Computed values

Compound  Symmetry  System  Functional  Remark  Result
NaAlTe2  I-42d  -  HSE06  -  density 3.723 g/cm³; mean distance to the nearest neighbour 2.742 Å; lattice constant a 7.095 Å; lattice constant c 10.82 Å; mean distance from the Na site to its 4 nearest neighbours 3.117 Å
rhombohedral RhAl3S6  R-3, #148  +1.6% [0001] uniaxial strain, lateral dimensions fixed  PBEsol  doubtful  static dielectric constant 17.2
zinc-blende MgSe  -  (111) biaxial strain, ε = -1.2%  r²SCAN+D3(BJ)  -  energy relative to the unstrained cell 2.192 meV/atom; mean in-plane stress, positive in tension -1.144 GPa
trigonal Cd4Zn2Se5Te  P3m1, #156  -  PET-OMat-S (machine-learned potential)  -  lowest optical phonon at the zone centre (negative if imaginary) 22.05 cm⁻¹